At the HSE06 level, orthorhombic ZrMnAu2Se4 (Fmm2) shows an E_form of -0.7 eV/atom.

At the r2SCAN level, tetragonal Nb2TaSi2 (P4/mbm) shows an E_form of -0.7 eV/atom.

According to HSE06, orthorhombic Al4Cu3W (Cmmm) has an E_form of -0.1 eV/atom.

According to RPA@r²SCAN, cubic PdRb2H6 (Fm-3m) has an E_form of -0.2 eV/atom.

At the PET-OMAD-S (machine-learned potential) level, tetragonal RuMo2Nb3 (P4/mmm) shows an E_form of -0.2 eV/atom.

According to OFR2, tetragonal GaRhSr (P4/nmm) has an E_form of -0.6 eV/atom.

According to HSE06, RbK2TeF (P4/mmm) has an E_form of -1.8 eV/atom.

According to LDA, KMg2GaO4 (I-42m) (remark: doubtful: it includes the strain energy of another functional's geometry) has an E_form of -2.4 eV/atom.